Simulation summary

| Crystal | Space group | System | Method | Remark | Result |
|---|---|---|---|---|---|
| palmierite-type strontium orthovanadate | - | Sn_V defect, Sn doping level: 12.5% | GGA-PBEsol | - | net spin magnetization integrated over the cell 0.998 μB |
| lithium mercury bromide (Li₂HgBr₄) | #111 | V_Br⁰ defect, supercell of 28 atoms | r²SCAN | - | net spin magnetization integrated over the cell 1 μB; largest local magnetic moment (spin contribution) 0.323 μB |
| tetragonal strontium titanate | - | Na_Sr defect, 1-in-8 replacement | HSE | doubtful | net spin magnetization integrated over the cell 1 μB |
| lanthanum iron aluminum oxide (La₂FeAlO₆) | #148 | Al_Fe⁰ defect, supercell of 40 atoms | BEEF-vdW | not the ground state | net spin magnetization integrated over the cell 15 μB; largest local magnetic moment (spin contribution) 3.973 μB |
| Na₂ZrGe₂O₇ | #2 | N_O defect (site 4 of 7), 1-in-14 replacement | r2SCAN+rVV10 | - | net spin magnetization integrated over the cell 1 μB; largest local magnetic moment (spin contribution) 0.655 μB |
| reidite (zirconium silicate) | - | B_Si defect, 1-in-10 replacement | r2SCAN+D3(BJ) | - | net spin magnetization integrated over the cell 1 μB; largest local magnetic moment (spin contribution) 0.155 μB |
| Ca₂SnO₄ (calcium orthostannate) | #74 | vanadium at the Sn position, 1-in-4 replacement | GGA-PBEsol | - | net spin magnetization integrated over the cell 1 μB; largest local magnetic moment (spin contribution) 0.795 μB |
| Ti₅Cr₂C₂N₅ | #160 | Pb_Ti defect (site 3 of 5), Pb doping level: 6.67% | HSE | - | net spin magnetization integrated over the cell 12.96 μB; largest local magnetic moment (spin contribution) 2.446 μB |
| CaZn2TeO6 | R3 | F substituting for O (site 1 of 2), 1 in 24 | GGA-PBEsol | - | net spin magnetization integrated over the cell 0.987 μB; largest local magnetic moment (spin contribution) 0.180 μB |
| Zn₃S₂Se | #36 | In_Zn defect (site 3 of 3), In doping level: 16.7% | r²SCAN | doubtful: the moment doesn't fit the electron count, so bands are partly filled on this k-mesh | net spin magnetization integrated over the cell 0.861 μB; largest local magnetic moment (spin contribution) 0.229 μB |
| α-strontium metatantalate | - | Hf_Sr defect, 1-in-4 replacement | GGA-PBEsol | doubtful: the cell isn't fully relaxed | net spin magnetization integrated over the cell 0.000 μB; largest local magnetic moment (spin contribution) 0.000 μB |
| scheelite zirconium germanate | - | Co_Zr defect, Co doping level: 25% | r²SCAN | - | net spin magnetization integrated over the cell 5 μB; largest local magnetic moment (spin contribution) 3.204 μB |
| cesium sodium lead bromide (CsNaPb₂Br₆) | #146 | Liᵢ⁰ defect, supercell of 30 atoms | mBEEF | - | net spin magnetization integrated over the cell 0.994 μB; largest local magnetic moment (spin contribution) 0.325 μB |
| monoclinic aluminum niobate | - | Hf_Al defect, 1-in-6 replacement | Hartree-Fock | - | net spin magnetization integrated over the cell 1 μB; largest local magnetic moment (spin contribution) 0.508 μB |
| radium strontium bromide (RaSrBr₄) | #166 | Na_Sr defect, 1-in-4 replacement | GGA-PBEsol | doubtful | net spin magnetization integrated over the cell 0.312 μB; largest local magnetic moment (spin contribution) 0.023 μB |
| cobalt nickel copper silicide (CoNiCuSi) | #216 | Mn_Co defect, 1-in-8 replacement | EV93 | doubtful: the run may have ended in a false, metastable or unconverged electronic or spin state | net spin magnetization integrated over the cell 0.011 μB; largest local magnetic moment (spin contribution) 0.004 μB |
| potassium indium bismuth bromide (K₂InBiBr₆) | #146 | Ti_Bi defect, 1-in-4 replacement | LDA | - | net spin magnetization integrated over the cell 1 μB; largest local magnetic moment (spin contribution) 1.073 μB |
| lithium uranium sulfide (Li₂US₃) | #12 | Sᵢ⁰ defect, supercell of 36 atoms | PBEsol+U+SOC | doubtful: the moment doesn't fit the electron count, so bands are partly filled on this k-mesh | net spin magnetization integrated over the cell 7.769 μB; largest local magnetic moment (spin contribution) 1.485 μB; maximum absolute site-resolved orbital moment m_orb 3.355 μB |
| CsNa₂H₂F | #71 | V_F⁰ defect, supercell of 30 atoms | GGA-PBEsol | - | net spin magnetization integrated over the cell 1 μB; largest local magnetic moment (spin contribution) 0.024 μB |
| InGa6As7 | I-4m2 | neutral In-on-As antisite (site 1 of 4), 28-atom cell | GGA-PBEsol | doubtful | net spin magnetization integrated over the cell 0.293 μB; largest local magnetic moment (spin contribution) 0.035 μB |
| magnesium mercury zinc telluride (Mg₃Hg₂ZnTe₆) | #156 | V_Mg⁰ defect (site 3 of 3), supercell of 36 atoms | r²SCAN | doubtful: the moment doesn't fit the electron count, so bands are partly filled on this k-mesh | net spin magnetization integrated over the cell 1.585 μB; largest local magnetic moment (spin contribution) 0.219 μB |
| Mg2CrCo3S8 | R-3m | Sn substituting for Co, 1 in 6 | GGA-PBEsol | not the ground state | net spin magnetization integrated over the cell 5 μB; largest local magnetic moment (spin contribution) 2.590 μB |
| Ba2ZrTiO6 | Fm-3m | Sb substituting for Ti, 1 in 4 | GGA-PBEsol | doubtful | net spin magnetization integrated over the cell 0.330 μB; largest local magnetic moment (spin contribution) 0.063 μB |
| SnSi15 | Cm | neutral Si vacancy (site 11 of 15), 48-atom cell | r²SCAN | doubtful: the moment doesn't fit the electron count, so bands are partly filled on this k-mesh | net spin magnetization integrated over the cell 0.625 μB; largest local magnetic moment (spin contribution) 0.142 μB |
| LiNbO2 | P63/mmc | Mg substituting for Nb, 1 in 8 | rev-vdW-DF2 | doubtful: the moment doesn't fit the electron count, so bands are partly filled on this k-mesh | net spin magnetization integrated over the cell 0.556 μB; largest local magnetic moment (spin contribution) 0.135 μB |
| gadolinium yttrium oxide (Gd₃YO₆) | #148 | Ti_Y defect (site 2 of 2), 1-in-4 replacement | PBEsol+SOC | doubtful | net spin magnetization integrated over the cell 82.45 μB; largest local magnetic moment (spin contribution) 6.716 μB; maximum absolute site-resolved orbital moment m_orb 0.045 μB |
| cesium iron oxide (Cs₆Fe₂O₅) | #8 | Al_Fe defect (site 1 of 2), 1-in-4 replacement | GGA-PBEsol | - | net spin magnetization integrated over the cell 3 μB; largest local magnetic moment (spin contribution) 3.048 μB |
| RbAg3Se2 | P-3m1 | neutral Se interstitial, 36-atom cell | r2SCAN+rVV10 | - | net spin magnetization integrated over the cell 1.944 μB; largest local magnetic moment (spin contribution) 0.629 μB |
| SrNbNO2 | Ima2 | Ge substituting for N, 1 in 6 | HSE | doubtful | net spin magnetization integrated over the cell 0.000 μB; largest local magnetic moment (spin contribution) 0.000 μB |
| ε-molybdenum trioxide | - | P_Mo defect, P doping level: 6.25% | vdW-DF-cx | - | net spin magnetization integrated over the cell 1 μB; largest local magnetic moment (spin contribution) 0.585 μB |
| inverse spinel nickel gallate | #74 | F_O defect (next to 3 Ga and 1 Ni), 1-in-16 replacement | r²SCAN | not the ground state; doubtful: the moment doesn't fit the electron count, so bands are partly filled on this k-mesh | net spin magnetization integrated over the cell 7.625 μB; largest local magnetic moment (spin contribution) 1.647 μB |
| β-gallium selenide | #194 | Bi_Se defect, 1-in-16 replacement | r2SCAN+D3(BJ) | doubtful | net spin magnetization integrated over the cell 0.423 μB; largest local magnetic moment (spin contribution) 0.095 μB |